CaCuF4 (calcium copper fluoride) (I4/mcm), (001) surface, top layer half a layer of Cu, then 2 F, from the bulk band edges by r2SCAN => ionization potential 7.57 eV
Te3SeO8 (P-1), (100) surface, top layer O, then O, half a layer of Te and SeO, from the bulk band edges by HSE06 => ionization potential 6.82 eV